Simulation summary

Within PBE+D3(BJ), Sr2CaMgF8 (strontium calcium magnesium fluoride) [No. 139] (remark: doubtful: the cell and its end members may not have kept one structure) is found to have a SrCaF4–SrMgF4 mixing energy (P4/mmm endmembers as reference) of 3.345 meV per atom.